Simulation summary

formula, space group, system, theory, result
As₂MgO₆, P3̄1m, -, hybrid DFT (HSE06), calculated VBM–CBM gap 5.34 eV
Br₈CdTl₂, C2/m, start: r²SCAN, GW (G₀W₀@r²SCAN), calculated VBM–CBM gap 2.70 eV
Cd₃Mg₂S₄Te, I4̄m2, bismuth dopant on a sulfur site (Bi_S), "the study of a defect (r²SCAN+rVV10, against HSE06's band edges)", "formation energy of the defect with the Fermi level at mid-gap, under growth conditions that favour it 2.04 eV; mid-gap defect formation energy minimised over sites and allowed chemical potentials 2.04 eV"
Ca₇NaO₈₈Ta₃₂, P312, -, DFT (r2SCAN), heat of formation -3.17 eV per atom
H₂NaO₂Rb, I4/mcm, -, hybrid DFT (HSE06), calculated VBM–CBM gap 5.44 eV
NiTiZn₂, F4̄3m, (110) surface, DFT (r2SCAN), Ead of F using r²SCAN -2.016 eV
potassium aluminum sulfate, P3̄m1, -, an optimally tuned hybrid, calculated VBM–CBM gap 10.54 eV
CuGaTe₄Zn₂, I4̄, -, r²SCAN+rVV10, elastic shear modulus 27 GPa; Young's modulus 69 GPa
hexagonal tantalum disilicide, -, Bi at infinite dilution, DFT (r2SCAN), Bi solution enthalpy 3.30 eV; solution energy of Bi at the solubility limit 3.30 eV; volume change per Bi solute atom 13.3 Å3
lead diselenide, P6₃mc, -, vdW-DF-cx, magnetic moment 0.00 μB per atom
CTGS, P321, -, DFT (r2SCAN), elastic shear modulus 41 GPa; Young's modulus 110 GPa
AuHfNi₄, F4̄3m, "(100) surface, no spin", DFT (r2SCAN), work function Φ 4.90 eV
Al₈CoFe₂, C2/m, (010) surface, DFT (r2SCAN), E_surf 1.52 J m⁻²
AgH₇C₅O₂, P2₁/c, (100) surface, the study of adsorption in HSE06+D4 (starting from r²SCAN+rVV10's structures), CO adsorption energy (HSE06+D4) -0.07 eV
TaNi6Al, P63/mmc, interstitial Cu, DFT (r2SCAN), binding energy of a single interstitial Cu atom -4.15 eV; effective volume of one added copper atom 17.5 Å3; change in total cell magnetisation on addition of one copper atom 0.00 Bohr magnetons
Ba₂O₆PaY, Fm3̄m, (100) surface, DFT (r2SCAN), E_surf 0.94 J m⁻²